First-principles data

Crystal; Space group; System; Functional; Volume [A^3/atom]
nickel gold arsenide (Ni3AuAs8); R-3; -; r2SCAN; 16.8
AgTe2I; P2_1/c; -; r²SCAN+D3; 33.7
intermetallic CsPt3Pb; Cmcm; spin-restricted; r2SCAN; 28.2
tantalum molybdenum cobalt silicide (TaMoCo3Si); R3m; -; r2SCAN; 12.3
gadolinium tungsten boride (GdWB4); P6/mmm; -; r2SCAN; 10.2
iron molybdenum fluoride (FeMoF6); P2/c; -; r²SCAN+U; 13.2
Rb2Ti2O5; C2/m; -; PBE; 17.1
LuYAl2O6; Pmc21; -; r2SCAN; 10.1